{"compound": "BiSbSeTe2", "space_group": "Pm", "system": "sheet, 1 layer", "method": "PBE+D3(BJ)", "calculated minimum vertical band gap [eV]": 1.063}
{"compound": "WMoSi4", "space_group": "Imma", "method": "DFT-PBEsol", "DOS within ~0.4 eV of EF [states/eV per atom]": 0.123}
{"compound": "rhombohedral BiSbMnFeO6", "space_group": "R3", "method": "DFT-PBEsol", "enthalpy of formation [eV atom⁻¹]": -1.38}
{"compound": "cubic Ni2CuZn", "space_group": "Fm-3m", "method": "DFT-PBE", "mean Fermi speed [10⁵ m/s]": 5.663}
{"compound": "AlCu", "space_group": "P4/mmm", "system": "neutral Cu vacancy, 32-atom cell", "method": "DFT-PBEsol", "avg. 1NN radial relaxation around the defect (+ outward, − inward) [angstrom]": -0.020, "maximum host-atom displacement [angstrom]": 0.196}
{"compound": "ZrTa2", "space_group": "I4/mmm", "system": "(100) surface, 6.7 Å film", "method": "WC", "work function Φ [eV]": 3.13}
{"compound": "trigonal Mg2AsI", "space_group": "P3m1", "system": "substitutional Au on the Mg site (3-fold site), 1 in every 18, with -0.75% equibiaxial strain parallel to (0001) in the ordered crystal's frame", "method": "DFT-PBEsol", "unit-cell edge length a [angstrom]": 4.390, "length of lattice vector c [angstrom]": 7.407, "⟨d⟩ from the doped site to its 3 NNs [angstrom]": 2.523, "relative change in mean atomic volume [%]": -0.073}
{"compound": "B20 CoSi", "space_group": "P213", "method": "MS2", "calculated HOMO-LUMO energy gap ΔEHL [eV]": 0.000}